crystal & symmetry & system & functional & result \\
\hline
CsCl-type InRh & Pm$\bar{3}$m, #221 & (210) surface plane & DFT (r2SCAN) & electron work function 4.37 eV \\
monoclinic O$_{15}$Ti$_8$ & C2/m, #12 & - & DFT (PBEsol) & density 4.06 g/cm^3; energy relative to competing phases 9 meV atom⁻¹; DOS at the Fermi level 0.24 per eV per atom \\
tetragonal ordered Mg$_{0.25}$Cd$_{0.5}$Zn$_{0.25}$S & I$\bar{4}$, #82 & - & DD-r2SCANH with spin-orbit coupling & computed VBM–CBM gap 3.58 eV \\
MgBeTe2 & Pna21 & - & DFT (r2SCAN) & shear elastic modulus 23 GPa; Young's modulus E 58 GPa \\
cubic MoO$_3$ & P2$_1$3, #198 & - & r2SCAN+U & net magnetic moment μ 0.00 μB per atom \\
Rb2GdLuO4 & P2/m & (110) surface & r2SCAN+rVV10 & surface energy γ 0.96 J m⁻² \\
orthorhombic Mg$_3$Se$_2$Te & Cmcm, #63 & - & r2SCAN+rVV10 & bulk modulus 60 GPa \\
orthorhombic ordered ScHf$_{1.5}$Zr$_{0.5}$C$_2$N & Pmma, #51 & - & DFT (r2SCAN) & shear elastic modulus 182 GPa; Young's modulus E 433 GPa \\
tetragonal BaCo$_2$P$_2$ & I4/mmm, #139 & - & DFT (r2SCAN) & ΔH$_f$ -0.86 eV atom⁻¹ \\
rhombohedral AlBaPt & R$\bar{3}$m, #166 & - & r2SCAN+rVV10 & bulk modulus 22 GPa \\
tetragonal ordered BaCd$_{0.5}$Zn$_{0.5}$Te$_2$ & I$\bar{4}$2m, #121 & (211) surface plane & r2SCAN+rVV10 & surface energy γ 0.45 J m⁻² \\
trigonal BaO$_3$Ru & P321, #150 & - & DFT (r2SCAN) & shear elastic modulus 31 GPa; Young's modulus E 83 GPa \\
Sc2Zr2Tl2C3 & R-3m & no spin & DFT (r2SCAN) & density 7.84 g/cm^3; cohesive energy of the solid 5.89 eV atom⁻¹; DOS at the Fermi level 0.172 per eV per atom \\
rhombohedral Al$_2$C$_3$Sc$_2$ & R$\bar{3}$m, #166 & spin-restricted & DFT (r2SCAN) & computed VBM–CBM gap 0.20 eV \\
hexagonal AsHf$_4$N$_4$Te & P$\bar{6}$m2, #187 & - & DFT (r2SCAN) & ΔH$_f$ -1.60 eV atom⁻¹ \\
rhombohedral CaFeMoO$_{24}$P$_6$Sb$_2$ & R3, #146 & - & r2SCAN+U & bulk modulus 72 GPa \\